Computed values

compound & symmetry & system & theory & remark & result \\
\hline
Hg4 S3 Se3 Zn2 & P3m1 & -2.25% biaxial strain in the (0001) plane & LDA & - & average volume per atom 23.9 Å³ per atom \\
ordered La$_3$N$_2$Se$_{0.5}$S$_{0.5}$ & C2/m & - & HISS & - & average volume per atom 20.9 Å³ per atom \\
Cs1 H2 Pt1 & Cmcm & - & r2SCAN & - & minimum optical phonon frequency ω$_{min}$ at the Γ point (imaginary modes negative) 19.32 1/cm \\
BaMgIn2 & Fm-3m & - & optPBE-vdW & - & c$_{11}$ 42.83 GPa; c$_{12}$ 20.50 GPa; c$_{44}$ -6.53 GPa \\
Ge8 Pb1 Si3 & P3m1 & - & HISS & - & theoretical E$_g$ 0.21 eV \\
CaZnO2 & P3121 & - & HISS & - & theoretical minimum direct band gap 4.911 eV; hole effective mass (harmonic mean over directions) 3.009 m0; shear modulus (VRH average) 23.40 GPa; VRH-averaged elastic modulus E 65.83 GPa; c$_{11}$ 163.1 GPa; c$_{12}$ 134.4 GPa \\
Rb2AuAs & Cmcm & - & r2SCAN & doubtful & orientationally averaged electronic relative permittivity ε$_r$,∞ 6.040; polarization-averaged long-wavelength refractive index 2.458 \\
O16 Ta1 V3 Zn6 & Cm & - & r2SCAN & doubtful & m$_e$* 4.12 m0 \\
Hf2MoPd & Fm-3m & - & PET-OMat-S (machine-learned potential) & without LO-TO splitting & highest Γ-point phonon frequency 179 1/cm \\
Lu4 P4 Pd1 Pt3 & Fmm2 & - & SevenNet-0 (machine-learned potential) & - & largest normal-mode wavenumber at the simulation cell's Brillouin-zone center 330.7 1/cm; energy of mixing ΔE$_{mix}$ (reference states: LuPtP and LuPdP, both in space group P$\bar{6}$m2) -2.676 meV atom⁻¹ \\
Sr2GeO4 & I4/mmm & - & rigid-ion Morse (force field) & - & average volume per atom 13.1 Å³ per atom \\
ordered Mg$_{0.5}$Cd$_{0.25}$Zn$_{0.25}$Te$_{0.5}$Se$_{0.5}$ & Pmm2 & - & PBEsol & - & average volume per atom 28.7 Å³ per atom \\